Task: estimate the r²SCAN+rVV10 result for F2 adsorbed on β-Si3N4(0001) with 6.0 F and 6.0 NH per nm² (coverage 0.67 per nm², intact) (remark: at best metastable, as a reacted form is lower in r2SCAN+rVV10).
Answer: Q_Bader(adsorbate), net -0.01 e and adsorption-induced vacuum level shift -0.02 eV

Q: What does r²SCAN+rVV10 give for adsorbed NH3 on a hydroxylated α-Al2O3(1-102) slab with 4.1 terminal OH and 4.1 bridging OH per square nanometre (molecular adsorbate, areal density 0.82 nm⁻²)?
A: The Q_Bader(adsorbate), net is 0.00 e and the adsorption-induced vacuum level shift is -0.39 eV.

Q: What does r²SCAN+rVV10 give for EtSH adsorbed on amorphous SiO2 with 4.1 OH per nm² (molecular adsorbate, areal density 0.69 nm⁻²) (remark: one small patch, and a learned potential made the glass; the surface is metastable, as it has a lower form)?
A: The Q_Bader(adsorbate), net is 0.07 e and the adsorption-induced vacuum level shift is 0.14 eV.

Task: estimate the rev-vdW-DF2 result for NH3 adsorbed on NH-precovered Rh(111) with 7.9 NH per nm² (supercell area of 1.01 nm²).
Answer: adsorbate net charge from Bader charge analysis 0.00 e, change in work function due to adsorption -0.03 eV and highest harmonic wavenumber of the adsorbate 3480 1/cm

Q: What does rev-vdW-DF2 give for C2H5 adsorbed on Si-terminated IrSi(011) (axes b < a < c)?
A: The adsorbate net charge from Bader charge analysis is -0.62 e, the adsorption-induced work function change at a coverage of one adsorbate per 1.57 nm² is -0.11 eV and the highest harmonic wavenumber of the adsorbate is 2995 1/cm.

Task: estimate the rev-vdW-DF2 result for CO2 on O-precovered Ru(0001) (9.8 O/nm²) (supercell area of 1.02 nm²).
Answer: adsorbate net charge from Bader charge analysis -0.01 e, change in work function due to adsorption -0.04 eV and highest harmonic wavenumber of the adsorbate 2338 1/cm

Q: What does r²SCAN+rVV10 give for SiMeCl3 adsorbed on bare C54-TiSi2(001) (molecular adsorbate, areal density 0.64 nm⁻²) (remark: the thin slab distorts; the surface is metastable, as it has a lower form; at best metastable, as a reacted form is lower in r2SCAN+rVV10)?
A: The Q_Bader(adsorbate), net is -0.09 e and the adsorbate-induced work function change is -0.41 eV.

Task: estimate the rev-vdW-DF2 result for OH adsorbed on Ru/Si-terminated CsCl-type RuSi(110).
Answer: adsorbate net charge from Bader charge analysis -0.81 e, adsorption-induced work function change at a coverage of one adsorbate per 0.97 nm² -0.04 eV and highest harmonic wavenumber of the adsorbate 3679 1/cm

Q: What does rev-vdW-DF2 give for OH on O-precovered Mo(110) (6.2 O/nm²) (supercell area of 1.12 nm²)?
A: The adsorbate net charge from Bader charge analysis is -0.59 e, the change in work function due to adsorption is -0.40 eV and the highest harmonic wavenumber of the adsorbate is 3611 1/cm.

Q: What does r²SCAN+rVV10 give for CO on an otherwise clean Co(0001) surface (molecular adsorbate, areal density 1.19 nm⁻²)?
A: The Q_Bader(adsorbate), net is -0.52 e, the adsorbate-induced work function change is 0.29 eV and the modulus of the adsorbate's Hirshfeld-projected spin magnetic moment is 0.21 μ_B.

Q: What does rev-vdW-DF2 give for SiH adspecies on the Si termination of NbSi2(10-12)?
A: The adsorbate net charge from Bader charge analysis is -0.19 e, the adsorption-induced work function change at a coverage of one adsorbate per 1.53 nm² is -0.06 eV and the highest harmonic wavenumber of the adsorbate is 2095 1/cm.

Q: What does r²SCAN+rVV10 give for HF/Si(110):H, with each top-layer Si bonded to a single H (molecular adsorbate, areal density 0.80 nm⁻²)?
A: The Q_Bader(adsorbate), net is -0.04 e and the adsorption-induced vacuum level shift is 0.37 eV.

Q: What does r²SCAN+rVV10 give for hexafluoroacetylacetone (enol) adsorbed on diamond(100)-(2×1), with one H on each dimer atom (molecular adsorbate, areal density 0.99 nm⁻²)?
A: The Q_Bader(adsorbate), net is -0.04 e and the adsorption-induced vacuum level shift is 0.05 eV.

Q: What does rev-vdW-DF2 give for Sc(CH3NC(CH3)NCH2)(Me-amd)2 adsorbed on Sc/Si-terminated ScSi(010) (axes c < a < b) (Me-amd: N,N'-dimethylacetamidinate) (remark: the program warned about an electronic state)?
A: The adsorbate net charge from Bader charge analysis is -1.06 e, the adsorption-induced work function change at a coverage of one adsorbate per 1.6 nm² is -0.65 eV and the highest harmonic wavenumber of the adsorbate is 3067 1/cm.

Q: What does rev-vdW-DF2 give for MoCl adsorbed on the Si-terminated (112) surface of tetragonal MoSi2?
A: The adsorbate net charge from Bader charge analysis is -0.02 e, the adsorption-induced work function change at a coverage of one adsorbate per 1.24 nm² is 0.37 eV and the highest harmonic wavenumber of the adsorbate is 379 1/cm.

Q: What does rev-vdW-DF2 give for CH2(ads) on RuAl(100) (Al-term., 5.6 CH3/nm² preadsorbed) (supercell area of 1.07 nm²)?
A: The adsorbate net charge from Bader charge analysis is -1.32 e, the change in work function due to adsorption is 0.17 eV and the highest harmonic wavenumber of the adsorbate is 3020 1/cm.

Q: What does rev-vdW-DF2 give for the Ti(CH3CH(CH3)O)(NH2) surface species on the N/Ti-terminated (100) facet of TiN?
A: The adsorbate net charge from Bader charge analysis is -0.06 e, the adsorption-induced work function change at a coverage of one adsorbate per 1.07 nm² is -0.36 eV and the highest harmonic wavenumber of the adsorbate is 3437 1/cm.

Task: estimate the rev-vdW-DF2 result for the SiBrCH3/TiSi(210) adsorption system (Si-terminated surface, crystal axes chosen so that b < c < a).
Answer: adsorbate net charge from Bader charge analysis -0.39 e, adsorption-induced work function change at a coverage of one adsorbate per 0.97 nm² -0.23 eV and highest harmonic wavenumber of the adsorbate 3035 1/cm

Task: estimate the r²SCAN+rVV10 result for PH3 adsorbed at the bare (010) face of α-MoO3 (molecular adsorbate, areal density 0.77 nm⁻²).
Answer: Q_Bader(adsorbate), net 1.62 e, adsorption-induced vacuum level shift -1.18 eV and modulus of the adsorbate's Hirshfeld-projected spin magnetic moment 0.01 μ_B

Q: What does r²SCAN+rVV10 give for Hf(OEt)4 adsorbed on hydroxylated monoclinic ZrO2(-111), with 4.5 bridging OH per nm² (coverage 0.56 per nm², intact) (remark: a bond of the surface opens)?
A: The Q_Bader(adsorbate), net is -0.02 e and the adsorption-induced vacuum level shift is -0.30 eV.

Q: What does r²SCAN+rVV10 give for N2 adsorbed on chlorinated monoclinic HfO2(-111), with 2.3 terminal Cl and 6.9 bridging Cl per nm² (coverage 0.76 per nm², intact)?
A: The Q_Bader(adsorbate), net is 0.00 e and the adsorption-induced vacuum level shift is -0.02 eV.

Q: What does r²SCAN+rVV10 give for NH3 adsorbed on bare AlN(10-10) (coverage 1.08 per nm², intact)?
A: The Q_Bader(adsorbate), net is -0.04 e and the adsorption-induced vacuum level shift is -0.86 eV.

Task: estimate the rev-vdW-DF2 result for SiF adsorbate on Ni-terminated δ-Ni2Si(100) (lattice axes b < a < c).
Answer: adsorbate net charge from Bader charge analysis 0.14 e, adsorption-induced work function change at a coverage of one adsorbate per 1.05 nm² 0.41 eV and highest harmonic wavenumber of the adsorbate 832 1/cm

Q: What does rev-vdW-DF2 give for Ta(N(CH3)2)3 adsorbed on Si-terminated TaSi2(10-12)?
A: The adsorbate net charge from Bader charge analysis is -0.37 e, the adsorption-induced work function change at a coverage of one adsorbate per 2.04 nm² is -0.95 eV and the highest harmonic wavenumber of the adsorbate is 3026 1/cm.